- o-Ni4B3: r2SCAN meta-GGA shear modulus 118 GPa, modulus of elasticity 310 GPa
- orthorhombic yttrium aluminum carbide (Y3AlC3) [Pmma]: r2SCAN+rVV10 shear modulus 55 GPa, modulus of elasticity 138 GPa
- AuTh4Se3 [I4/mmm]: r2SCAN+rVV10 shear modulus 42 GPa, modulus of elasticity 112 GPa
- triclinic W3TeO12 [P1]: r2SCAN meta-GGA shear modulus 77 GPa, modulus of elasticity 165 GPa